When Cs3FeO4 [I4/mmm] is calculated with PET-OMat-S (machine-learned potential) (remark: without LO-TO splitting), the maximum zone-center phonon frequency (no LO-TO splitting) is 632 cm⁻¹.
We ran rVV10 on Pb4H6Cl10Si4 [P-1, triclinic] and found that its volume is 25.2 Å³ per atom.
When BaGeBi2 [Cmcm, orthorhombic] is calculated with DFT (r2SCAN), the heat of formation is -0.38 eV per atom.
We ran hybrid DFT (HSE06) on Li2CdSTe [P3m1] (+1.5% biaxial strain in the (0001) plane) and found that its perpendicular strain ε⊥ along the (0001) normal is -1.041 %.
When Ni2GaSnAl [P21/m, monoclinic] is calculated with DFT (r2SCAN), the average DOS within approximately ±0.4 eV of the Fermi level is 0.233 states/eV per atom and the relative energy E_rel (reference: P2/m ordering) is 6.101 meV atom⁻¹.
When Pd5Zn3 [Cmmm, orthorhombic] (+3% biaxial strain in the (010) plane, other dimensions held) is calculated with DFT (r2SCAN), the computed energy band gap is 0.00 eV.
We ran DFT-PBEsol on Y2FeC [Immm] (-1% biaxial strain in the (001) plane) and found that its magnetic moment per atom is 0.18 μB/atom.
When Zn4SbP3Cl4 [Cm] is calculated with PET-OMAD-S+D3(BJ) (machine-learned potential), the heat of formation is -0.62 eV per atom.